Cl₁₈K₂MnNb₆ (space group R3̄, No. 148)
functional: r2SCAN+U
remark: the magnetic order is undecided
magnetic moment: 0.19 μB/atom

ZrSiO₄ (zirconium silicate) (space group I4₁/amd, No. 141)
functional: diffusion Monte Carlo on cohesion (with LDA's fixed nodes)
cohesive energy by diffusion Monte Carlo: 7.12 eV per atom

Cs4PbO4 (space group Cmcm)
functional: DFT-r2SCAN
formation energy: -1.27 eV/atom

AlLiTi₂ (space group Fm3̄m, No. 225)
functional: DFT-PBE
volume: 16.0 Å³/atom

TlAuTe (space group P63/mmc)
functional: r2SCAN+rVV10
volume: 29.2 Å³/atom

CoMnS2 (space group Pmc21), element: Co
functional: r2SCAN+U+V
mean U by linear response in r2SCAN: 5.72 eV
mean V to the ligands by linear response in r2SCAN: 0.31 eV

GdLi₃Sb₂ (space group P3̄m1, No. 164)
functional: DFT-r2SCAN
density: 5.39 g/cm³
energy above competing phases: -18 meV/atom
cohesive energy: 3.27 eV/atom

Al₂BaSi₂ (space group I4/mmm, No. 139)
functional: DFT-PBE
formation energy: -0.30 eV/atom

Ca2MnN2 (space group I4/mmm)
functional: r2SCAN+rVV10
largest atomic moment: 3.13 μB
magnetisation: 0.00 T
size of the spin polarisation at Fermi level: 0.0 %
lead of parallel spins over the best other order: -7.9 meV per magnetic atom

CoKO₂ (space group P4/nmm, No. 129)
functional: r2SCAN+U
bulk modulus: 76 GPa

YbB₆ (ytterbium hexaboride) (space group Pm3̄m, No. 221)
functional: DFT-PBE
volume: 10.0 Å³/atom

Ba2PbI6 (space group P-3)
functional: vdW-DF-cx
density: 5.76 g/cm³
energy above competing phases: 7 meV/atom

Au₆Br₃I (space group Cmcm, No. 63)
functional: DFT-r2SCAN
density: 8.91 g/cm³
energy above competing phases: 40 meV/atom
cohesive energy: 2.66 eV/atom

Er3O4Br (space group Cmcm)
functional: DFT-PBE
remark: 4f levels left out
calculated least direct gap: 4.18 eV

TaTi₆Zr₂ (space group P6/mmm, No. 191)
functional: DFT-r2SCAN
calculated band gap: 0.00 eV

Ga₂P₄Sr₃ (space group C2/c, No. 15)
functional: DD-RSH-CAM with spin-orbit coupling
calculated band gap: 1.94 eV

LiGaO₂ (lithium gallate) (space group P4₁2₁2, No. 92), ion: Li, by: vacancy
functional: the learned potential PET-MAD (on structures that it relaxed and DFT didn't)
migration barrier for Li by vacancies, by a learned potential: 0.69 eV
migration barrier for Li by vacancies in all three directions, by a learned potential: 0.69 eV

Fe₂LiO₆P (space group C222, No. 21)
functional: r2SCAN+U
formation energy: -2.10 eV/atom

Eu₂GeO₄ (space group I4/mmm, No. 139)
functional: r2SCAN+rVV10
formation energy: -2.72 eV/atom

CdTe₂Zn (space group I4̄2d, No. 122)
functional: DFT-r2SCAN
volume: 31.9 Å³/atom

Cr2AlC MAX phase (space group P63/mmc)
functional: DFT-PBE
largest atomic moment: 0.58 μB
magnetisation: 0.00 T
size of the spin polarisation at Fermi level: 0.0 %
lead of parallel spins over the best other order: -6 meV per magnetic atom

NaNbO₃ (sodium niobate) (space group Pm3̄m, No. 221), compare: structure
functional: RPBE
band gap in RPBE: 1.64 eV
lab value: band gap = 3.29 eV (cubic perovskite)

K2NiF5 (space group Cmc21)
functional: r2SCAN+U
remark: the magnetic order is undecided
magnetic moment: 0.12 μB/atom

AlBeS₄Sc (space group Pnma, No. 62)
functional: r2SCANh
volume: 19.4 Å³/atom

AuCaIn (space group Pnma, No. 62)
functional: DFT-r2SCAN
density: 8.15 g/cm³
energy above competing phases: -44 meV/atom
cohesive energy: 3.40 eV/atom
states at Fermi level: 0.38 per eV per atom

SeTeTh (space group R3̄m, No. 166)
functional: r2SCAN+rVV10
density: 7.02 g/cm³
energy above competing phases: 152 meV/atom
cohesive energy: 5.52 eV/atom

Cs₃H₅Zn (space group I4/mcm, No. 140)
functional: DFT-r2SCAN
formation energy: -0.33 eV/atom

PbSc₂Se₄ (space group Cmcm, No. 63)
functional: DFT-HSE06
calculated least direct gap: 1.95 eV

NiTa2Se7 (space group C2/m)
functional: r2SCAN+rVV10
magnetic moment: 0.00 μB/atom

Pb2TiReO6 (space group C2/m)
functional: r2SCAN+U
density: 9.89 g/cm³
energy above competing phases: 58 meV/atom

CsPa₂RbS₆ (space group Fm3̄m, No. 225)
functional: DFT-r2SCAN
electronic permittivity by r2SCAN: 7.31

Ag₅CuO₈Pt₂ (space group P2/m, No. 10)
functional: DFT-r2SCAN
density: 8.62 g/cm³
energy above competing phases: 0 meV/atom
cohesive energy: 3.69 eV/atom
states at Fermi level: 0.12 per eV per atom